(100) Hf5N2 surface (C2/c); r²SCAN; electron work function 3.11 eV
(100) Zn8MnTa15N32 surface (P1); r²SCAN; surface energy σ 1.41 J/m^2
C6ON4 (P21/c); a fit to the RPA's screening (on r2SCAN's bands); range-separation parameter of the model dielectric function 1.32 Å⁻¹
InN (F-43m); r²SCAN; density ρ 6.85 g/cm^3; energy relative to competing phases 13 meV per atom; E_coh 3.68 eV per atom; total DOS at the Fermi energy 0.00 per eV per atom; vs experimental value: density 6.97 g/cm³ (cubic, X-ray); InN (P63mc): cohesive energy 3.86 eV per atom (heats of formation)
InGa7Nb8O32 (Cm); r2SCANh; net magnetization 0.00 μB per atom
Ti8Hg4CN3 (P-3m1); r²SCAN; density ρ 8.99 g/cm^3; energy relative to competing phases 1 meV per atom; E_coh 4.85 eV per atom; total DOS at the Fermi energy 0.47 per eV per atom
D03 TaW3; r²SCAN; density ρ 18.59 g/cm^3; energy relative to competing phases 6 meV per atom; total DOS at the Fermi energy 0.40 per eV per atom
(100) ScGaN2 surface (Pna21); r²SCAN; ionization energy 4.53 eV
Sc6In2O (Fm-3m); r²SCAN; average volume per atom 20.1 Å³ per atom
GdMoO4F (P21/c); r2SCAN+U; bulk modulus B 86 GPa
Ba8Ta7WO16N8 (P4mm); r²SCAN; modulus of rigidity (G) 90 GPa; E 220 GPa
GaN; HSE; computed direct gap Eg^dir 3.25 eV; vs experimental value: band gap 3.4 eV (bulk)
Cd3BeO4 (Pmn21), nitrogen on the oxygen site (N_{O}); the study of a defect (r2SCAN, against HSE06's band edges); defect formation energy E_f (EF at midgap, most favorable chemical potentials) 3.21 eV
(001) Cs2TaNiSe4 surface (C2/c); r2SCAN+rVV10; surface energy σ 0.19 J/m^2
In3AsSe6 (P-1); r²SCAN; r2SCAN high-frequency relative permittivity 8.64
Th2Pd2In (P4/mbm); r²SCAN; net magnetization 0.00 μB per atom
LaNi3Rh2 (Cmmm); r²SCAN; density ρ 9.45 g/cm^3; energy relative to competing phases 36 meV per atom; E_coh 5.12 eV per atom; total DOS at the Fermi energy 1.00 per eV per atom
AgHg2AlS4 (Pmn21), neutral sulfur monovacancy (V_{S}), S-rich conditions; HSE; E_f 2.00 eV
ScInSe3 (R3m); r2SCAN+rVV10; modulus of rigidity (G) 20 GPa; E 50 GPa
Rh2MnGa (Fm-3m); r²SCAN; average vacancy-set energy 1.55 eV
Ti4VAl2CN2 (R3m); r²SCAN; density ρ 4.59 g/cm^3; energy relative to competing phases 3 meV per atom; E_coh 5.97 eV per atom; total DOS at the Fermi energy 0.45 per eV per atom
UHf4C5 (R-3m); r2SCAN+rVV10; average volume per atom 13.0 Å³ per atom
LiSc2Rh3 (P-3m1); r²SCAN; density ρ 7.38 g/cm^3; energy relative to competing phases 13 meV per atom; E_coh 5.11 eV per atom; total DOS at the Fermi energy 0.45 per eV per atom
Co11RhGa24 (I4/mmm), dilute Rh impurity; r²SCAN; solution energy E_sol of the solute -1.06 eV; dopant solution energy at the solubility limit 0.40 eV; dopant relaxation volume 7.6 Å^3; binding energy of the impurity-vacancy pair 0.05 eV
(111) double perovskite Ca2InTaO6 surface; r²SCAN; surface energy σ 1.39 J/m^2
VMo7S16 (P-6m2); r2SCAN+rVV10; bulk modulus B 59 GPa
Pr2O2Te (I4/mmm), (100) surface; r²SCAN (remark: 4f levels left out); semilocal IP 3.83 eV; electron affinity Eea calculated with a semilocal XC functional 1.78 eV
YRe2SiC (Cmcm); r²SCAN; net magnetization 0.00 μB per atom
W2Al (I4/mcm), (001) surface; r²SCAN; surface energy σ 2.83 J/m^2
M'-GdTaO4; HSE; computed band-gap energy 5.65 eV
Lu4SiS3 (I4/mmm); r2SCAN+rVV10; enthalpy of formation -1.89 eV per atom
(110) Na2Sn2Se3 surface (P21/c); r2SCAN+rVV10; surface energy σ 0.37 J/m^2